Simulation summary

normal spinel Al$_2$MgO$_4$, $\mathrm{Ni_{Mg}}$ center by HSE06 (remark: this charge state isn't settled) → distance from the Ni atom to its nearest neighbour, O (charge +1) 1.85 Å, displacement of the Ni atom from the lattice site (charge +1) 0.00 Å, distance from the Ni atom to its nearest neighbour, O (charge 0) 1.95 Å, displacement of the Ni atom from the lattice site (charge 0) 0.03 Å, distance from the Ni atom to its nearest neighbour, O (charge -1) 1.97 Å, displacement of the Ni atom from the lattice site (charge -1) 0.14 Å
tetragonal GeO$_2$, $\mathrm{Ni_{i}}$ center by DD-RSH-CAM (remark: this charge state isn't settled) → distance from the Ni atom to its nearest neighbour, O (charge +4) 1.74 Å, distance from the Ni atom to its nearest neighbour, O (charge +3) 1.74 Å, distance from the Ni atom to its nearest neighbour, O (charge +2) 1.85 Å